Computed values

At the MS1 level, Ga2BiSb [P-4m2] (P-4m2 order with 67% unlike pairs) (remark: doubtful: it includes the strain energy of another functional's geometry) shows an energy relative to the P-4m2 order with 17% unlike pairs of 0.693 meV/atom.